{"compound": "bcc W(110) / Mo-terminated A15 Mo3Si(001) junction", "system": "bottom layer named first, 20:6 surface-cell coincidence, residual strain ≤ 1.7%, close-packed rows at 10° to those of the preceding crystal", "method": "r2SCAN", "remark": "an idealized interface; a layer is distorted or partly rebuilt; a lower structure may exist", "minimum W–Si distance across the lower W/upper Mo₃Si interface [angstrom]": 2.52, "minimum W–Mo distance across the lower W/upper Mo₃Si interface [angstrom]": 2.55}